Relaxed structures from a DFT study of the reaction O-H* + ZnEt2 → O-ZnEt* + C2H6 (first ligand exchange) on chlorinated α-Al2O3(0001), with 5.1 terminal Cl and 5.1 bridging OH per nm²

They can include metastable forms and reference structures, such as a clean host or a free molecule. Learned potentials proposed many of the starting structures, and made any amorphous part.

A slab (Al56C2Cl14H18O84Zn), relaxed in r2SCAN+rVV10 with the first 49 atoms held:
175
Lattice="12.5758 0 0 -6.2879 10.891 0 0 0 30" pbc="T T F"
Cl 7.958 1.451 6
Cl 3.473 2.996 6
Cl -1.035 4.543 6
Cl 7.07 6.114 6
Cl 2.557 7.667 6
Cl -1.926 9.218 6
Cl 6.163 10.778 6
H 1.761 1.189 7.833
H 9.84 2.75 7.829
H 5.354 4.301 7.833
H 0.86 5.86 7.831
H -3.632 7.416 7.831
H 4.453 8.972 7.831
H -0.038 10.528 7.832
Al 7.937 1.525 8.087
Al 3.446 3.079 8.087
Al -1.046 4.635 8.087
Al 7.04 6.192 8.087
Al 2.547 7.748 8.087
Al -1.944 9.303 8.087
Al 6.141 10.86 8.087
O 1.212 1.088 8.631
O 9.296 2.645 8.631
O 4.805 4.2 8.631
O 0.312 5.756 8.629
O -4.177 7.312 8.631
O 3.905 8.868 8.629
O -0.585 10.424 8.63
O 10.987 0.624 8.8
O 3.785 1.535 8.829
O 6.496 2.179 8.801
O -0.706 3.09 8.828
O 2.005 3.735 8.8
O 7.377 4.646 8.828
O -2.487 5.291 8.801
O 2.886 6.202 8.827
O 5.598 6.847 8.8
O -1.605 7.758 8.828
O 1.106 8.403 8.801
O 6.479 9.314 8.828
O -3.385 9.959 8.801
O 1.988 10.87 8.827
Al 5.338 1.126 9.641
Al 0.847 2.682 9.64
Al 8.931 4.238 9.641
Al 4.44 5.794 9.639
Al -0.051 7.349 9.64
Al -4.543 8.906 9.64
Al 3.542 10.462 9.64
Al 2.737 0.519 9.988
Al 10.818 2.075 9.985
Al 6.327 3.633 9.986
Al 1.835 5.191 9.984
Al -2.656 6.744 9.984
Al 5.428 8.3 9.984
Al 0.94 9.856 9.99
O 4.315 0.074 10.891
O 6.746 0.547 10.923
O 9.604 0.964 10.928
O -0.184 1.634 10.875
O 2.256 2.103 10.91
O 5.122 2.518 10.925
O 7.894 3.189 10.887
O 10.336 3.656 10.908
O 0.624 4.075 10.92
O 3.406 4.748 10.874
O 5.847 5.215 10.908
O 8.71 5.631 10.92
O -1.084 6.305 10.88
O 1.357 6.773 10.913
O 4.219 7.186 10.919
O 7.006 7.856 10.874
O -3.129 8.323 10.916
O -0.272 8.747 10.928
O 2.504 9.417 10.887
O 4.946 9.884 10.903
O -4.757 10.301 10.917
Al 12.56 -0.001 11.726
Al 8.07 1.561 11.748
Al 3.582 3.118 11.723
Al -0.916 4.671 11.73
Al 7.172 6.227 11.733
Al -1.806 9.331 11.745
Al 2.685 7.781 11.756
Al 0.911 2.588 12.24
Al 8.999 4.142 12.244
Al 4.499 5.709 12.239
Al 0.022 7.249 12.242
Al -4.464 8.808 12.24
Al 3.6 10.371 12.245
Al 5.411 1.016 12.256
O 6.572 9.407 13.029
O 8.336 0.083 13.079
O 11.218 0.492 13.062
O 1.087 0.957 13.091
O 3.869 1.627 13.056
O 6.72 2.032 13.108
O 9.161 2.515 13.106
O -0.63 3.173 13.057
O 2.238 3.607 13.06
O 4.674 4.078 13.085
O 7.459 4.743 13.055
O -2.254 5.154 13.057
O 0.191 5.617 13.091
O 2.97 6.308 13.065
O 5.838 6.714 13.059
O 8.281 7.18 13.104
O -1.5 7.859 13.078
O 1.325 8.259 13.083
O 3.783 8.731 13.069
O -3.134 9.825 13.063
O -0.675 10.295 13.168
Al 2.655 0.516 13.985
Al 10.733 2.062 14.015
Al 6.242 3.651 13.984
Al 1.762 5.201 13.997
Al -2.721 6.734 14.008
Al 5.352 8.292 13.959
Al 0.927 9.805 14.053
Al 3.617 3.045 14.31
Al -0.844 4.568 14.32
Al 7.246 6.142 14.339
Al -6.228 10.799 14.317
Al 8.121 1.475 14.354
Al 2.741 7.752 14.391
Al -1.732 9.248 14.352
O 9.666 1.049 15.149
O 5.175 2.662 15.132
O 0.705 4.162 15.145
O 5.201 9.724 15.119
O -4.679 10.386 15.137
O 2.484 1.975 15.17
O -2.002 3.529 15.185
O 6.077 5.096 15.176
O 8.793 5.719 15.161
O 1.599 6.637 15.191
O 4.31 7.291 15.151
O -2.899 8.198 15.182
O 7.759 3.073 15.344
O 3.271 4.624 15.344
O -1.223 6.176 15.28
O -0.198 8.852 15.277
O 2.347 9.33 15.303
O -2.134 10.84 15.346
O 6.956 0.444 15.35
O -0.319 1.477 15.365
O 6.886 7.726 15.357
Al 3.731 10.34 15.797
Al 5.418 1.145 15.889
Al 1.033 2.615 15.893
Al 9.132 4.175 15.9
Al 4.63 5.744 15.887
Al 0.156 7.243 15.914
Al -4.343 8.848 15.894
H 7.214 2.996 16.145
H 2.726 4.509 16.143
H -1.714 6.061 16.115
H 6.297 7.646 16.127
H -2.698 10.742 16.136
H 11.751 1.282 16.18
Zn 1.081 10.028 16.993
Cl 4.174 10.639 17.845
Cl 5.107 1.286 17.953
Cl 1.069 2.713 17.98
Cl 9.027 4.171 17.99
Cl 4.587 5.817 17.977
Cl -0.145 6.863 17.957
Cl -4.305 8.983 17.98
C 1.014 9.754 18.92
H 1.652 8.883 19.09
H -0.015 9.437 19.1
H 8.719 0.321 19.72
H 7.053 0.884 19.713
C 7.685 0.009 19.845
H 1.278 10.574 20.883

A slab (Al56C2Cl14H18O84Zn), relaxed in r2SCAN+rVV10 with the first 49 atoms held:
175
Lattice="12.5758 0 0 -6.2879 10.891 0 0 0 30" pbc="T T F"
Cl 7.958 1.451 6
Cl 3.473 2.996 6
Cl -1.035 4.543 6
Cl 7.07 6.114 6
Cl 2.557 7.667 6
Cl -1.926 9.218 6
Cl 6.163 10.778 6
H 1.761 1.189 7.833
H 9.84 2.75 7.829
H 5.354 4.301 7.833
H 0.86 5.86 7.831
H -3.632 7.416 7.831
H 4.453 8.972 7.831
H -0.038 10.528 7.832
Al 7.937 1.525 8.087
Al 3.446 3.079 8.087
Al -1.046 4.635 8.087
Al 7.04 6.192 8.087
Al 2.547 7.748 8.087
Al -1.944 9.303 8.087
Al 6.141 10.86 8.087
O 1.212 1.088 8.631
O 9.296 2.645 8.631
O 4.805 4.2 8.631
O 0.312 5.756 8.629
O -4.177 7.312 8.631
O 3.905 8.868 8.629
O -0.585 10.424 8.63
O 10.987 0.624 8.8
O 3.785 1.535 8.829
O 6.496 2.179 8.801
O -0.706 3.09 8.828
O 2.005 3.735 8.8
O 7.377 4.646 8.828
O -2.487 5.291 8.801
O 2.886 6.202 8.827
O 5.598 6.847 8.8
O -1.605 7.758 8.828
O 1.106 8.403 8.801
O 6.479 9.314 8.828
O -3.385 9.959 8.801
O 1.988 10.87 8.827
Al 5.338 1.126 9.641
Al 0.847 2.682 9.64
Al 8.931 4.238 9.641
Al 4.44 5.794 9.639
Al -0.051 7.349 9.64
Al -4.543 8.906 9.64
Al 3.542 10.462 9.64
Al 2.734 0.521 9.986
Al 10.818 2.079 9.982
Al 6.327 3.632 9.986
Al 1.836 5.188 9.984
Al -2.653 6.744 9.99
Al 5.432 8.298 9.988
Al 0.937 9.855 9.985
O 4.302 0.078 10.885
O 6.743 0.544 10.908
O 9.605 0.964 10.919
O -0.187 1.636 10.871
O 2.254 2.104 10.909
O 5.117 2.521 10.921
O 7.898 3.195 10.881
O 10.339 3.661 10.913
O 0.627 4.075 10.918
O 3.415 4.746 10.875
O 5.856 5.212 10.921
O 8.711 5.634 10.93
O -1.088 6.303 10.885
O 1.354 6.772 10.903
O 4.226 7.188 10.92
O 7.009 7.852 10.893
O -3.137 8.325 10.923
O -0.276 8.743 10.926
O 2.511 9.412 10.875
O 4.95 9.881 10.907
O -4.759 10.297 10.923
Al 12.564 0.007 11.718
Al 8.066 1.56 11.729
Al 3.579 3.116 11.734
Al 2.679 7.779 11.729
Al -1.811 9.34 11.745
Al -0.907 4.668 11.755
Al 7.179 6.221 11.752
Al 5.405 1.03 12.244
Al 0.908 2.599 12.237
Al 9.005 4.138 12.243
Al 4.518 5.698 12.243
Al 0.009 7.258 12.244
Al 3.603 10.365 12.238
Al -4.47 8.795 12.258
O 2.978 6.295 13.034
O 8.35 0.057 13.056
O 11.219 0.491 13.054
O 1.078 0.967 13.078
O 3.865 1.632 13.055
O 6.729 2.043 13.057
O 9.172 2.504 13.09
O -0.622 3.196 13.058
O 2.246 3.605 13.062
O 4.688 4.071 13.107
O 7.489 4.747 13.093
O -2.271 5.149 13.085
O 0.189 5.617 13.066
O 5.851 6.714 13.075
O -1.542 7.863 13.068
O 1.337 8.269 13.063
O 3.778 8.735 13.092
O 6.56 9.401 13.052
O -3.159 9.814 13.098
O -0.722 10.295 13.105
O 8.305 7.176 13.173
Al 2.646 0.539 13.98
Al 10.748 2.082 13.987
Al 6.26 3.622 14.007
Al 1.754 5.183 13.962
Al -2.656 6.703 14.047
Al 5.343 8.298 13.985
Al 0.847 9.837 14.018
Al 8.136 1.448 14.317
Al 3.651 3.032 14.342
Al 2.748 7.686 14.324
Al -1.763 9.253 14.35
Al 6.31 10.821 14.303
Al -0.849 4.64 14.387
Al 7.253 6.14 14.367
O 9.685 1.046 15.141
O 1.594 6.613 15.124
O 4.304 7.274 15.139
O -0.222 8.825 15.143
O -4.711 10.439 15.108
O 6.976 0.413 15.182
O 2.483 1.983 15.175
O 5.199 2.605 15.157
O -1.986 3.514 15.173
O 0.718 4.174 15.151
O 6.088 5.084 15.188
O 5.178 9.751 15.167
O -0.325 1.506 15.335
O 7.754 3.054 15.29
O 8.794 5.727 15.312
O -1.244 6.208 15.306
O -2.935 8.205 15.304
O 3.298 4.616 15.372
O 6.871 7.729 15.397
O 2.374 9.252 15.373
O -2.128 10.843 15.357
Al 0.124 7.236 15.822
Al 5.533 1.06 15.898
Al 1.033 2.624 15.884
Al 9.148 4.087 15.905
Al 4.645 5.74 15.899
Al -4.431 8.942 15.888
Al 3.725 10.391 15.893
H 11.709 1.389 16.136
H 7.252 2.933 16.117
H 2.697 4.537 16.132
H 6.283 7.632 16.169
H 1.874 9.04 16.192
H -2.666 10.757 16.163
Zn -2.657 6.738 16.947
Cl 0.643 7.627 17.843
Cl 5.466 1.104 17.988
Cl 0.965 2.678 17.974
Cl 8.965 3.687 17.952
Cl 4.751 5.927 17.981
Cl -4.501 9.281 17.95
Cl 3.798 10.502 17.978
C -2.401 6.782 18.878
H -1.959 7.767 19.046
H -1.611 6.047 19.056
H 8.57 5.556 19.709
H 8.195 7.272 19.66
C -3.581 6.551 19.811
H -3.243 6.655 20.847

A slab (Al56C2Cl14H18O84Zn), relaxed in r2SCAN+rVV10 with the first 49 atoms held:
175
Lattice="12.5758 0 0 -6.2879 10.891 0 0 0 30" pbc="T T F"
Cl 7.958 1.451 6
Cl 3.473 2.996 6
Cl -1.035 4.543 6
Cl 7.07 6.114 6
Cl 2.557 7.667 6
Cl -1.926 9.218 6
Cl 6.163 10.778 6.001
H 1.761 1.189 7.833
H 9.84 2.75 7.829
H 5.354 4.301 7.833
H 0.86 5.86 7.831
H -3.632 7.416 7.831
H 4.453 8.972 7.831
H -0.038 10.528 7.832
Al 7.937 1.525 8.087
Al 3.446 3.079 8.087
Al -1.046 4.635 8.087
Al 7.04 6.192 8.087
Al 2.547 7.748 8.087
Al -1.944 9.303 8.087
Al 6.141 10.86 8.087
O 1.212 1.088 8.631
O 9.296 2.645 8.631
O 4.805 4.2 8.631
O 0.312 5.756 8.629
O -4.177 7.312 8.631
O 3.905 8.868 8.629
O -0.585 10.424 8.63
O 10.987 0.624 8.8
O 3.785 1.535 8.829
O 6.496 2.179 8.801
O -0.706 3.09 8.828
O 2.005 3.735 8.8
O 7.378 4.646 8.828
O -2.487 5.291 8.801
O 2.886 6.202 8.827
O 5.598 6.847 8.8
O -1.605 7.758 8.828
O 1.106 8.403 8.801
O 6.479 9.314 8.828
O -3.385 9.958 8.801
O 1.988 10.87 8.827
Al 5.338 1.126 9.641
Al 0.847 2.682 9.64
Al 8.931 4.238 9.641
Al 4.44 5.794 9.639
Al -0.051 7.35 9.64
Al -4.543 8.906 9.64
Al 3.542 10.462 9.64
Al 2.733 0.522 9.986
Al 10.818 2.079 9.985
Al 6.326 3.632 9.984
Al 1.835 5.188 9.985
Al -2.653 6.743 9.989
Al 5.431 8.298 9.988
Al 0.938 9.855 9.984
O 4.301 0.078 10.883
O 6.742 0.544 10.905
O 9.607 0.964 10.92
O -0.187 1.637 10.877
O 2.253 2.103 10.91
O 5.116 2.52 10.92
O 7.899 3.195 10.879
O 10.341 3.661 10.915
O 0.626 4.074 10.921
O 3.413 4.745 10.875
O 5.855 5.212 10.918
O 8.712 5.634 10.929
O -1.087 6.303 10.886
O 1.355 6.771 10.904
O 4.226 7.188 10.918
O 7.009 7.853 10.89
O -3.137 8.326 10.92
O -0.275 8.743 10.925
O 2.512 9.413 10.875
O 4.951 9.882 10.91
O -4.76 10.298 10.924
Al 12.564 0.006 11.726
Al 8.066 1.56 11.726
Al 3.577 3.116 11.733
Al 7.178 6.221 11.747
Al 2.68 7.779 11.729
Al -1.81 9.339 11.741
Al -0.907 4.67 11.759
Al 5.403 1.031 12.241
Al 0.906 2.596 12.243
Al 9.006 4.138 12.243
Al 4.518 5.698 12.242
Al 0.01 7.257 12.244
Al 3.606 10.367 12.241
Al -4.471 8.797 12.255
O 2.979 6.295 13.035
O 8.351 0.059 13.053
O 11.22 0.493 13.062
O 1.08 0.964 13.089
O 3.864 1.63 13.055
O 6.728 2.041 13.05
O 9.174 2.506 13.091
O -0.624 3.195 13.074
O 2.243 3.603 13.063
O 4.687 4.069 13.104
O 7.486 4.748 13.082
O -2.267 5.147 13.089
O 0.19 5.618 13.072
O 5.85 6.714 13.068
O -1.544 7.862 13.064
O 1.34 8.269 13.063
O 3.781 8.735 13.092
O 6.564 9.403 13.056
O -3.162 9.813 13.101
O -0.722 10.296 13.097
O 8.305 7.18 13.163
Al 2.648 0.535 13.989
Al 10.744 2.085 14.002
Al 6.26 3.621 14.002
Al 1.757 5.181 13.966
Al -2.662 6.705 14.041
Al 5.348 8.296 13.987
Al 0.848 9.842 14.009
Al 8.134 1.451 14.312
Al 3.651 3.029 14.339
Al 2.754 7.689 14.324
Al -1.764 9.255 14.341
Al 6.315 10.818 14.314
Al -0.852 4.637 14.397
Al 7.252 6.139 14.356
O 9.681 1.05 15.143
O 1.605 6.613 15.131
O 4.307 7.272 15.139
O -0.22 8.833 15.123
O -4.706 10.43 15.136
O 6.976 0.415 15.179
O 2.484 1.982 15.177
O 5.199 2.605 15.156
O -1.998 3.525 15.206
O 0.717 4.175 15.158
O 6.089 5.084 15.183
O 5.177 9.75 15.168
O 7.749 3.055 15.265
O 8.797 5.738 15.283
O -1.228 6.218 15.31
O -2.919 8.205 15.312
O -2.126 10.846 15.344
O -0.324 1.505 15.35
O 3.296 4.613 15.362
O 6.862 7.728 15.37
O 2.379 9.254 15.378
Al 0.143 7.259 15.81
Al 5.535 1.06 15.897
Al 1.036 2.626 15.89
Al 9.116 4.112 15.906
Al 4.645 5.735 15.895
Al -4.429 8.915 15.895
Al 3.728 10.396 15.892
H 7.254 2.948 16.099
H 2.709 4.528 16.133
H 11.72 1.374 16.156
H 6.291 7.626 16.153
H 1.875 9.042 16.198
H -2.661 10.762 16.152
Zn -2.514 6.746 16.938
Cl 0.662 7.77 17.81
Cl 8.687 3.796 17.94
Cl 5.424 1.071 17.984
Cl 1 2.691 17.981
Cl 4.701 5.884 17.981
Cl -4.571 9.068 17.978
Cl 3.845 10.552 17.974
C -2.426 6.681 18.879
H -3.46 6.52 19.191
H -2.156 7.701 19.163
H -1.735 4.641 19.254
H -0.447 5.841 19.258
C -1.488 5.667 19.522
H -1.561 5.742 20.611

A slab (Al56C2Cl14H18O84Zn), relaxed in r2SCAN+rVV10 with the first 49 atoms held:
175
Lattice="12.5758 0 0 -6.2879 10.891 0 0 0 30" pbc="T T F"
Cl 7.958 1.451 6
Cl 3.473 2.996 6
Cl -1.035 4.543 6
Cl 7.07 6.114 6
Cl 2.557 7.667 6
Cl -1.926 9.218 6
Cl 6.163 10.778 6
H 1.761 1.189 7.833
H 9.84 2.75 7.829
H 5.354 4.301 7.833
H 0.86 5.86 7.831
H -3.632 7.416 7.831
H 4.453 8.972 7.831
H -0.038 10.528 7.832
Al 7.937 1.525 8.087
Al 3.446 3.079 8.087
Al -1.046 4.635 8.087
Al 7.04 6.192 8.087
Al 2.547 7.748 8.087
Al -1.944 9.303 8.087
Al 6.141 10.86 8.087
O 1.212 1.088 8.631
O 9.296 2.645 8.631
O 4.805 4.2 8.631
O 0.312 5.756 8.629
O -4.177 7.312 8.631
O 3.905 8.868 8.629
O -0.585 10.424 8.63
O 10.987 0.624 8.8
O 3.785 1.535 8.829
O 6.496 2.179 8.801
O -0.706 3.09 8.828
O 2.005 3.735 8.8
O 7.377 4.646 8.828
O -2.487 5.291 8.801
O 2.886 6.202 8.827
O 5.598 6.847 8.8
O -1.605 7.758 8.828
O 1.106 8.403 8.801
O 6.479 9.314 8.828
O -3.385 9.959 8.801
O 1.988 10.87 8.827
Al 5.338 1.126 9.641
Al 0.847 2.682 9.64
Al 8.931 4.238 9.641
Al 4.44 5.794 9.639
Al -0.051 7.349 9.64
Al -4.543 8.906 9.64
Al 3.542 10.462 9.64
Al 2.735 0.519 9.987
Al 10.818 2.077 9.987
Al 6.329 3.631 9.991
Al 1.836 5.188 9.983
Al -2.656 6.744 9.983
Al 5.425 8.301 9.982
Al 0.938 9.858 9.989
O 4.314 0.08 10.886
O 6.751 0.556 10.928
O 9.607 0.966 10.932
O -0.186 1.634 10.88
O 2.257 2.099 10.915
O 5.127 2.519 10.936
O 7.896 3.188 10.896
O 10.336 3.657 10.916
O 0.627 4.073 10.921
O 3.411 4.74 10.879
O 5.848 5.211 10.912
O 8.71 5.63 10.923
O -1.085 6.302 10.878
O 1.354 6.765 10.897
O 4.218 7.182 10.909
O 7 7.86 10.875
O -3.137 8.325 10.903
O -0.278 8.751 10.915
O 2.505 9.423 10.881
O 4.948 9.889 10.901
O -4.764 10.301 10.919
Al 12.556 0.003 11.731
Al 3.581 3.112 11.737
Al -0.911 4.67 11.739
Al 7.171 6.231 11.728
Al 2.68 7.779 11.734
Al -1.812 9.334 11.726
Al 8.076 1.559 11.76
Al 0.914 2.59 12.243
Al 4.503 5.7 12.239
Al 0.016 7.248 12.234
Al -4.473 8.811 12.236
Al 3.594 10.364 12.244
Al 5.419 1.023 12.262
Al 9.001 4.151 12.253
O -1.519 7.858 13.047
O 1.327 8.245 13.027
O 3.808 8.719 13.035
O 6.562 9.411 13.048
O -3.142 9.829 13.043
O 8.341 0.105 13.094
O 11.207 0.487 13.079
O 1.081 0.957 13.099
O 3.876 1.635 13.069
O 6.723 2.045 13.15
O 9.169 2.52 13.126
O -0.622 3.184 13.056
O 2.243 3.601 13.069
O 4.679 4.071 13.117
O 7.453 4.737 13.061
O -2.249 5.165 13.074
O 0.191 5.617 13.088
O 2.972 6.293 13.051
O 5.836 6.708 13.058
O 8.274 7.186 13.09
O -0.662 10.318 13.157
Al 2.653 0.512 13.985
Al 10.751 2.074 14.005
Al 6.241 3.654 14.013
Al 1.761 5.2 13.99
Al -2.723 6.752 14.012
Al 5.346 8.292 13.966
Al 0.938 9.775 14.07
Al 3.629 3.036 14.338
Al -0.828 4.6 14.34
Al 7.234 6.147 14.32
Al 2.734 7.724 14.341
Al -1.733 9.247 14.312
Al 6.334 10.796 14.332
Al 8.141 1.505 14.374
O 8.778 5.751 15.13
O 4.304 7.291 15.132
O -4.691 10.389 15.149
O 9.686 1.048 15.214
O 2.486 1.972 15.187
O 5.185 2.639 15.215
O -1.985 3.524 15.169
O 0.72 4.16 15.154
O 6.078 5.099 15.196
O 1.593 6.629 15.169
O -2.907 8.216 15.169
O -0.226 8.867 15.18
O 2.337 9.273 15.153
O 5.185 9.741 15.187
O -0.321 1.497 15.338
O 6.865 7.733 15.329
O -2.16 10.847 15.262
O 7.834 3.131 15.43
O 3.279 4.623 15.358
O -1.175 6.194 15.36
O 7.045 0.532 15.463
Al 3.623 10.261 15.73
Al 5.425 1.065 15.889
Al 1.034 2.614 15.891
Al 9.211 4.265 15.907
Al 4.621 5.76 15.885
Al 0.207 7.353 15.928
Al -4.355 8.84 15.884
H 11.684 1.367 16.113
H 2.695 4.549 16.132
H 6.302 7.643 16.117
H -2.673 10.711 16.079
H 7.222 3.065 16.183
H -1.649 6.02 16.205
Zn 7.832 0.815 17.478
H 6.959 4.04 17.809
Cl 5.053 0.598 17.941
Cl 9.78 4.824 17.866
Cl 3.36 10.241 17.898
Cl 0.991 2.645 17.986
Cl 4.554 5.916 17.976
Cl 0.14 7.342 18.022
Cl -4.453 8.885 17.976
H 5.787 3.09 18.708
C 6.826 3.416 18.701
C 7.798 2.248 18.804
H 8.827 2.592 18.919
H 6.955 4.11 19.536
H 7.566 1.661 19.7
